With DFT-PBEsol, we obtain for a (0001)-oriented surface of ilmenite-type MgSnO3 [R-3] (t_film = 4.7 Å) a nearest-neighbor distance averaged over all atoms of 1.938 Å, a separation of the film's two opposite outermost atomic planes of 3.123 Å and a minimum interatomic distance of 1.907 Å.
Calculations on a (100)-oriented surface of epsilon-AuSn2 (t_film = 10.4 Å) with DFT-PBEsol yield a nearest-neighbor distance averaged over all atoms of 2.779 Å, a separation of the film's two opposite outermost atomic planes of 8.877 Å and a minimum interatomic distance of 2.744 Å.